Simulation summary

According to DFT (r2SCAN), LiHf₂Re (#225) has a shear modulus of 44 GPa and a Young's modulus of 121 GPa.
According to DFT (r2SCAN), Zr₂Al₃C₄ (#194) has a volume of 12.0 Å³ per atom.
At the RPBE level, the (110) surface plane of Cu₂HfSn (#225) shows an adsorption energy of H by RPBE of -0.36 eV, an adsorption energy of OH by RPBE of -1.37 eV and an adsorption energy of H less that of OH by RPBE of 1.02 eV.
At the hybrid DFT (HSE06) level, SrAl₂Sb₂O₇ (#148) shows a computed least direct gap of 4.75 eV.
According to DFT (r2SCAN), the (100) surface of Mn3Co4Ge (Im-3m) has a surface energy of 2.15 J/m².
At the derived from HSE06, and from the study of self-trapping (r2SCAN, with the carrier's self-interaction removed), with any spin-orbit correction level, CuGa₅Te₈ (#111) shows a computed band gap, with any spin-orbit shift, less the depth of the self-trapped hole's level of 0.69 eV.
According to DFT (r2SCAN), Cu₆Zn₃Al (#11) has a formation energy of -0.13 eV per atom.
At the the study of a defect (r2SCAN, against HSE06's band edges) level, the As self-interstitial (Asᵢ) in AgAsS (#62) shows a defect's formation energy in mid-gap, under the growth that favours it of 1.66 eV and an interstitial's formation energy in mid-gap, from its element of 1.66 eV.